First-principles data

La3Fe2Ga3 (C2/m); r2SCAN; ħω_p 2.56 eV; root-mean-square Fermi velocity 3.19 ×10⁵ m/s; resistivity–mean free path product (ρλ) 26.1 ×10⁻¹⁶ Ω m²; lowest Drude plasma frequency 2.49 eV; largest principal plasma frequency 2.62 eV; figure of merit ρλ along the optimal transport axis 25.3 ×10⁻¹⁶ Ω m²
NbWIr2 (P4/mmm); r2SCAN; E_f -0.4 eV per atom
RaWF6 (C2/m); r2SCAN+U shifted to the HSE06 gap; zero-frequency electronic refractive index 1.61; electronic dielectric constant 2.61; real part of the complex refractive index at 589 nm 1.63; Δn(λ → ∞) 0.046; birefringence (λ = 589 nm) 0.050; direct absorption onset at α = 1 μm⁻¹ 5.70 eV
ZrPd15In4 (P4/mmm); r2SCAN; E_f -0.6 eV per atom
BaScGe (P4/nmm); r2SCAN; Curie transition temperature 258 K; MFA critical temperature Tc 417 K; Weiss temperature θW 417 K; magnon bandwidth W 454 meV
LaTiAsO2 (Cmcm); r2SCAN; elastic shear modulus 72.7 GPa; Young's modulus 184 GPa; Poisson ratio (ν) 0.27; ρ_calc 6.15 g/cm³; B 132 GPa; universal elastic anisotropy index 0.28
La7Pt2In2 (Imm2); r2SCAN; ħω_p 1.87 eV; root-mean-square Fermi velocity 2.03 ×10⁵ m/s; resistivity–mean free path product (ρλ) 31.3 ×10⁻¹⁶ Ω m²; lowest Drude plasma frequency 1.25 eV; largest principal plasma frequency 2.59 eV; figure of merit ρλ along the optimal transport axis 18.1 ×10⁻¹⁶ Ω m²
La5AlSi2O13 (Pm); r2SCAN; per-atom electron population of the occupied Si(3p) states 0.8; silicon 3p band centre (filled states only, valence band top at zero) -4.11 eV; per-atom electron population of the occupied O(2p) states 4.9; oxygen 2p band centre (filled states only, valence band top at zero) -2.10 eV
C13H16N2O6 (P-1); r2SCAN+rVV10; effective mass mn* for electrons 4° away from [01−1] 5.8 m0; electron effective mass in a direction tilted 13 degrees from the a axis 28 m0
BiScO3 (Pnma); r2SCAN; r2SCAN-calculated gap in the absence of spin-orbit effects 3.23 eV
ScHfZn (I4mm); r2SCAN; lightness in the CIE L*a*b* color space 76; CIE a* 1; b* coordinate in CIELAB colour space 0.00; CIELAB chroma 1
HfPtIn (P-62c); r2SCAN; ħω_p 1.55 eV; root-mean-square Fermi velocity 2.25 ×10⁵ m/s; resistivity–mean free path product (ρλ) 50.1 ×10⁻¹⁶ Ω m²; lowest Drude plasma frequency 0.99 eV; largest principal plasma frequency 2.29 eV; figure of merit ρλ along the optimal transport axis 26.2 ×10⁻¹⁶ Ω m²
Ni4Pd2Pt3 (C2/m); HSE06; theoretical band gap Eg 0.0 eV
Y3PdPt2In3 (P-62m); r2SCAN; electric field gradient (EFG) Vzz at yttrium nuclei 4.26 ×10²¹ V/m²; quadrupole asymmetry parameter for yttrium 0.26; electric field gradient (EFG) Vzz at palladium nuclei 5.03 ×10²¹ V/m²; quadrupole asymmetry parameter for palladium 0.00; Pd quadrupolar coupling constant CQ (absolute value) 80.3 MHz; highest Pd NQR frequency 24.1 MHz
Tl2Pt3SnS6 (P-3m1); r2SCAN; nearest-neighbour Pt–S distance 2.36 Å; nearest-neighbour Sn–S distance 2.58 Å; nearest-neighbour Tl–Pt distance 3.10 Å
C14H9BrN2 (P21); r2SCAN+rVV10; bandgap pressure coefficient αP -98.9 meV/GPa; theoretical V(dE_g/dV) 1.28 eV; theoretical rate of change of the minimum vertical gap with the natural logarithm of volume 1.01 eV; B 12.9 GPa